First-principles data

Task: estimate the PBE+D3(BJ) result for a sheet of ScSbSe₂Te (space group R3m, No. 160) (1 layer).
Answer: cleavage energy 0.49 J m⁻²

Task: estimate the r2SCAN+D3(BJ) result for a sheet of Sn2S3Se (space group Cm) (1 layer).
Answer: cleavage energy 0.28 J m⁻²

Task: estimate the MACE-MPA-0+D3(BJ) (machine-learned potential) result for a sheet of BiSb3Se2Te4 (space group Cm) (1 layer).
Answer: cleavage energy 0.44 J m⁻²

Q: What does PET-OMat-S+D3(BJ) (machine-learned potential) give for a sheet of WSSe (space group P-3m1) (1 layer)?
A: The cleavage energy is 0.55 J m⁻².

Task: estimate the PBE+D3(BJ) result for a sheet of HfSTe (space group P3m1, No. 156) (1 layer).
Answer: cleavage energy 0.43 J m⁻²

Task: estimate the MACE-MPA-0+D3(BJ) (machine-learned potential) result for a sheet of Sb2STe2 (space group R3m) (2 layers).
Answer: cleavage energy 0.53 J m⁻²

Task: estimate the rev-vdW-DF2 result for a sheet of SnGeSeTe (space group Pmc21) (4 layers).
Answer: cleavage energy 0.52 J m⁻²

Q: What does GGA-PBEsol give for a sheet of PtS2 (space group P-3m1) (2 layers) (remark: doubtful: it includes the strain energy of another functional's geometry)?
A: The cleavage energy is 0.11 J m⁻².

Task: estimate the PET-MAD-S 1.6+D3(BJ) (machine-learned potential) result for a sheet of ordered Hf₀.₅Zr₀.₅Se₂ (space group C2/m, No. 12) (2 layers).
Answer: cleavage energy 0.34 J m⁻²

Task: estimate the PET-OMat-S+D3(BJ) (machine-learned potential) result for a sheet of ordered GaTe₀.₅Se₀.₅ (space group R3m, No. 160) (1 layer).
Answer: cleavage energy 0.31 J m⁻²

Task: estimate the PBE+D3(BJ) result for a sheet of MoReS₄ (space group Cm, No. 8) (1 layer).
Answer: cleavage energy 0.58 J m⁻²

Task: estimate the SevenNet-0+D3(BJ) (machine-learned potential) result for a sheet of ordered In₀.₅Ga₀.₅Se₀.₅Te₀.₅ (space group P3m1, No. 156) (2 layers).
Answer: cleavage energy 0.36 J m⁻²

Task: estimate the PBE+D3(BJ) result for a sheet of ordered GaSe₀.₅S₀.₅ (space group R3m, No. 160) (1 layer).
Answer: cleavage energy 0.29 J m⁻²

Task: estimate the PBE+D3(BJ) result for a sheet of GaS (space group P-6m2) (2 layers).
Answer: cleavage energy 0.29 J m⁻²

Task: estimate the PET-OMAD-S+D3(BJ) (machine-learned potential) result for a sheet of MoSeTe (space group R3m, No. 160) (1 layer).
Answer: cleavage energy 1.01 J m⁻²

Q: What does PBE+D3(BJ) give for a sheet of In6Se5S (space group Cm) (2 layers)?
A: The cleavage energy is 0.32 J m⁻².